Calculated properties

We ran r2SCAN meta-GGA on a Ga atom (neighbours O at 1.84, 1.84 and 1.88 Å; H at 1.55 Å; nearest metal Zn at 3.01 Å; 1.55 Å from the defect) at an O vacancy with one H 3.9 Å away (charge -1; as H on metal; the missing O was bonded to 2 Ga and 2 Zn; the metals nearest to the vacant site are Ga at 1.4 Å, Ga at 1.7 Å, Ga at 2.1 Å, Ga at 3.0 Å and Ga at 3.6 Å) in amorphous gallium-zinc oxide (5:1 Ga:Zn) (remark: such values missed their lab check; a learned potential made the glass; metals trap two of the electrons; the sign means little, as η is near 1) and found that its quadrupole coupling C_Q of ⁷¹Ga is 20.6 MHz and its field-gradient asymmetry η is 0.91.
We ran HSE06 hybrid DFT on In_As in the vicinity of the HfO$_2$/InAs(001) (In-terminated) interface (5.0 Å into the InAs from interface 2, the lower cation-terminated (001) face of InAs against HfO2, at a site bonded to 4 In) (remark: one site in one model; this method missed its lab check) and found that its vertical level above valence band of InAs (charge +1 to 0) is 0.46 eV, its relaxation energy after the vertical transition (charge +1 to 0) is 0.29 eV, its vertical level above valence band of InAs (charge 0 to +1) is -0.11 eV, its relaxation energy after the vertical transition (charge 0 to +1) is 0.28 eV and its mass-weighted displacement ΔQ between the charge states (+1/0) is 4.6 amu^½ Å.
We ran ωB97M-V/SMD//B3LYP-D4 on rupture of the Si–O linkage of Si(OSiH$_3$)(OH)$_2$-OH (a molecular model of SiO$_2$) on attack by HF together with H$_3$PO$_4$ in water (3 further explicit waters, etchant at 1 mol/L, its parts already together, associative path) (remark: this method missed its lab check) and found that its Gibbs energy of the reactant complex relative to the separated reactants (25 °C) is 26.0 kJ/mol, its Gibbs energy of the first transition state relative to the separated reactants (Si-F forms and H transfer, 25 °C) is 56.5 kJ/mol, its Gibbs energy of the first intermediate relative to the separated reactants (adduct, 25 °C) is 33.9 kJ/mol, its Gibbs energy of the second transition state relative to the separated reactants (H transfer, 25 °C) is 39.1 kJ/mol, its Gibbs energy of the second intermediate relative to the separated reactants (adduct, 25 °C) is 31.8 kJ/mol and its Gibbs energy of the third transition state relative to the separated reactants (Si-O breaks, 25 °C) is 46.1 kJ/mol.
When the gas-phase dissociation CrO2(NEtMe)2 → CrO(NEtMe)2 + O is calculated with PBE0-D3(BJ)//ωB97X-D3(BJ) (remark: not checked against measurements; the double hybrid and the other functionals disagree), the bond dissociation energy at 0 K is 4.67 eV.
When an O atom (bonded to 4 In; 3.23 Å from the defect) at an O vacancy holding one H (charge -1; as H on metal; the missing O was bonded to 3 In and 1 Ga; nearest metals Ga at 1.6 Å, In at 1.8 Å, In at 2.3 Å, In at 2.7 Å and In at 3.4 Å) in non-crystalline In–Ga–Zn oxide with [In]:[Ga]:[Zn] = 3:1:1 is calculated with HSE06 on r2SCAN geometries (remark: such values missed their lab check; a learned potential made the glass; metals trap two of the electrons, and in HSE06 such forms are almost never as stable as charge +1), the quadrupole coupling C_Q of ¹⁷O is 3.92 MHz.
We ran r2SCAN ΔSCF on a Ga atom (with a share of the trapped electrons; neighbours O at 1.85, 1.89 and 1.95 Å; nearest metal In at 2.53 Å; 4.82 Å from the defect) at interstitial H (charge -1; as a hydroxyl; nearest metals Ga at 2.2 Å, Ga at 2.4 Å, In at 2.7 Å, In at 3.0 Å and Ga at 3.2 Å) in amorphous indium-gallium oxide (1:5 In:Ga) (remark: not checked against measurements; a learned potential made the glass; metals trap two of the electrons, and in HSE06 such forms are almost never as stable as charge +1; includes a lasting rearrangement of the glass; without the cell's charged background, about 0.2 eV higher per unit of positive charge) and found that its core-level Ga 2p binding-energy shift (relative to its element's mean in the defect-free film) is -0.34 eV.
We ran harmonic transition-state theory on r2SCAN+rVV10//rev-vdW-DF2 on the surface reaction SiH$_2$OC(CF$_3$)(CHC(CF$_3$)(O))(ads) → hfac(ads) + SiH$_2$(ads) on Ir(100) (hfac: hexafluoroacetylacetonate) (remark: the same calculation in rev-vdW-DF2 missed its lab check on barriers; the saddle is mainly another motion than the bond's breaking; further bonds break past the saddle) and found that its log10 of the forward rate constant in s⁻¹ (200 °C) is 10.5, its log10 of the forward rate constant in s⁻¹ (300 °C) is 11.0, its log10 of the forward rate constant in s⁻¹ (400 °C) is 11.3 and its log10 of the backward rate constant in s⁻¹ (300 °C, per site at unit coverages) is 8.3.
When an ordered monolayer of the sulfonic acid C4H10O3S (R-SO3H → RSO3* + ½ H2, R = butyl) on Rh(111) (clean surface) (3.22 molecules per nm², 1 per cell) is calculated with r2SCAN+rVV10 on rev-vdW-DF2 geometries (remark: not checked against measurements), the reaction energy per molecule (from the uncoated surface and the gas, negative if favourable) is -1.76 eV and the work function of the uncoated surface is 5.25 eV.
We ran r2SCAN+rVV10//rev-vdW-DF2 on the dissociation of adsorbed IrF$_6$ into adsorbed IrF$_5$ and adsorbed F on the Si-terminated (011) surface of IrSi (b < a < c setting) precovered with 7.6 Si per nm² (1.57 nm² cell) (remark: the same calculation in rev-vdW-DF2 missed its lab check on clean surfaces' barriers; the surface itself rearranges; further bonds break past the saddle) and found that its energy of the transition state relative to the gas-phase reactant is -6.37 eV.
We ran r2SCAN meta-GGA on Ti migration by the vacancy mechanism in RuSi (Pm-3m) (on Ru's site, paired with a vacancy of Ru) (remark: not checked against measurements; an upper bound; sensitive to the numerical settings; activation energies built on it missed their lab check) and found that its migration barrier (in all three dimensions) is 3.74 eV and its top of the highest hop in which the guest moves (above the lowest guest-vacancy pair) is 1.74 eV.
When SiH3SiH2SiH2 adsorbed on Ni/Si-terminated NiSi(010) (axes b < a < c) is calculated with rev-vdW-DF2 (remark: an adsorbate has partly split), the net Bader charge on the adsorbate is 0.18 e and the work function change on adsorption (one adsorbate per 1.16 nm²) is -0.18 eV.
We ran HSE06 hybrid DFT on diffusion of the pair of substitutional Si and a vacancy on Hf sites in bulk monoclinic HfO2 (charge -4) (remark: the same calculation in r2SCAN missed its lab check; no finite-size charge correction) and found that its migration barrier is 4.31 eV.
When Cu(dmap)2 adsorbed on Al-terminated θ-CuAl2(001) precovered with 1.6 dmap per nm² (1.83 nm² cell, dmap: 1-dimethylamino-2-propoxide) is calculated with rev-vdW-DF2 (remark: this method missed its lab check on clean surfaces; the layer rearranges into a higher form than its reference, and a lower one may exist; a bond is so stretched that an adsorbate may be little more than its pieces; the clean surface was searched harder than the layer; it binds differently on the clean surface), the change in adsorption energy from the clean surface (positive if weaker) is 1.45 eV.
When low-k OSG hydrolysis in water with NH$_3$ assisting (cluster Si(OSiH$_3$)(CH$_3$)$_2$-OSiH$_3$, Si-O bond broken) (3 further explicit waters, etchant at 1 mol/L, associative path) is calculated with ωB97M-V/C-PCM//B3LYP-D4 (remark: this method missed its lab check), the Gibbs energy of the reactant complex relative to the separated reactants (25 °C) is 41.8 kJ/mol, the Gibbs energy of the first transition state relative to the separated reactants (Si-O forms and H transfer, 25 °C) is 85.5 kJ/mol, the Gibbs energy of the intermediate relative to the separated reactants (adduct, 25 °C) is 80.0 kJ/mol, the Gibbs energy of the second transition state relative to the separated reactants (Si-O breaks, 25 °C) is 92.4 kJ/mol and the Gibbs energy of the product complex relative to the separated reactants (25 °C) is 39.7 kJ/mol.
When the cleavage of the Si–N bond in the cluster model Si(OSiH$_3$)(NH$_2$)$_2$–NHSiH$_3$ of silicon oxynitride by two HF in water (3 further explicit waters, etchant at 1 mol/L, its parts already together, associative path) is calculated with ωB97M-V/C-PCM//B3LYP-D4 (remark: this method missed its lab check), the Gibbs energy of the third intermediate relative to the separated reactants (adduct, 25 °C) is -56.9 kJ/mol, the Gibbs energy of the fourth transition state relative to the separated reactants (2 H transfers, 25 °C) is -38.7 kJ/mol, the Gibbs energy of the fourth intermediate relative to the separated reactants (adduct, 25 °C) is -66.2 kJ/mol, the Gibbs energy of the fifth transition state relative to the separated reactants (2 H transfers, 25 °C) is -40.6 kJ/mol, the Gibbs energy of the fifth intermediate relative to the separated reactants (adduct, 25 °C) is -74.3 kJ/mol and the Gibbs energy of the sixth transition state relative to the separated reactants (Si-N breaks, 25 °C) is -63.6 kJ/mol.
When CH$_2$NN* dissociation into CH$_2$* and N$_2$* on Pt(111) is calculated with RPBE//rev-vdW-DF2 (remark: not checked against measurements), the reaction energy (each species adsorbed separately) is -0.95 eV.
We ran r2SCAN meta-GGA on an O atom (bonded to 3 In; 3.46 Å from the defect) at interstitial H (charge -1; as a hydroxyl; nearest metals Zn at 2.3 Å, Zn at 2.6 Å, In at 2.7 Å, In at 2.7 Å and In at 3.0 Å) in amorphous indium-zinc oxide (5:1 In:Zn) (remark: such values missed their lab check; a learned potential made the glass; it may ionize in a larger cell; metals trap two of the electrons, and in HSE06 such forms are almost never as stable as charge +1; includes a lasting rearrangement of the glass) and found that its quadrupole coupling C_Q of ¹⁷O is 5.53 MHz and its field-gradient asymmetry η is 0.28.
When the 60 In atoms in non-crystalline In–Ga–Zn oxide with [In]:[Ga]:[Zn] = 10:1:1 (defect-free, quenched sample 6) is calculated with HSE06 on r2SCAN geometries (remark: such values missed their lab check, which had only other elements; a learned potential made the glass), the mean size of the quadrupole coupling C_Q of ¹¹⁵In (over all) is 222 MHz, the mean size of the quadrupole coupling C_Q of ¹¹⁵In (over the 25 bonded to 5 O) is 225 MHz and the mean size of the quadrupole coupling C_Q of ¹¹⁵In (over the 32 bonded to 6 O) is 217 MHz.
We ran HSE06 hybrid DFT on N on O's site near the interface of amorphous Al2O3 on amorphous InGaZnO4 (0.4 Å into the amorphous Al2O3 from interface 2, at a site bonded to 2 Al + 2 In) (remark: one site in one model) and found that its net spin moment (charge state -1) is 0.00 μB, its length of the N atom's shortest bond, to Al (charge state -1) is 1.808 Å and its intrinsic atomic orbital (IAO) charge of the N atom (charge state -1) is -1.06 e.
We ran TASK on Ga interstitial near the interface of noncrystalline SiO$_2$ on noncrystalline InGaZnO$_4$ (model 2) (2.3 Å into the amorphous SiO2 from interface 2, bonded to 5 O at charge +3, bonded to 1 O at charge +1) (remark: one site in one model; shallow levels aren't counted; its depth differs with its charge) and found that its stable charge with the Fermi level at the VBM of amorphous InGaZnO4 is 3 e and its stable charge with the Fermi level at the CBM of amorphous InGaZnO4 is 1 e.
We ran HSE06 hybrid DFT on a complex of a native N interstitial and Zr incorporated on the Al sublattice (N$_{\mathrm{i}}$–Zr$_{\mathrm{Al}}$) in wurtzite AlN (P6$_3$mc) (charge +1, spin 1/2, about C1 symmetry, nucleus: Zr with 6 N at 2.03 to 2.66 Å, part of the defect, 2.06 Å from the atom with the most spin) (remark: the isotropic part is numerically unsure by about 3 MHz; the isotropic part lacks core polarization) and found that its isotropic ⁹¹Zr hyperfine coupling a is 9.25 MHz.
We ran LAK on r2SCAN geometries on 3C-SiC:Cd (F-43m, [Cd] = 3.0×10²¹ cm⁻³, 6.25% of Si sites) (periodic array of neutral dopants, at the undoped r2SCAN lattice, no spin-orbit coupling) (remark: not checked against measurements; its carriers are neither clearly free nor bound) and found that its shift of the conduction band edge on doping (aligned at the host's cores) is 0.319 eV, its spectral weight kept by the conduction band edge is 88 %, its share of the conduction band edge on Cd is 7.2 % and its spin splitting of the conduction band edge (minority minus majority) is 0.022 eV.
We ran PBEsol ΔSCF on r2SCAN+rVV10 geometries on an Al atom (in C2H6Al; bonded to 2 C, and to 2 O of the surface) of the adsorbed product of the step O-H* + AlMe3 → O-AlMe2* + CH4 on dried amorphous SiO2, with strained, exposed Si and 1.4 free OH per nm² (coverage 0.69 per nm²) (remark: not checked against measurements; one small patch, and a learned potential made the glass; the surface is metastable, as it has a lower form; the product may have lower forms) and found that its core-level Al 2p3/2 binding-energy shift (relative to Al bonded to 3 C in gaseous AlMe3) is -0.39 eV.
We ran HSE06 hybrid DFT on HfO$_2$:(Sr,Nb) in the polar Pca2₁ phase, on 6.25% and 12.5% of cation sites respectively (stress-free, one quasi-random Hf26Nb4Sr2O64 cell) (remark: not checked against measurements) and found that its Hill bulk modulus is 176 GPa and its Hill shear modulus is 96 GPa.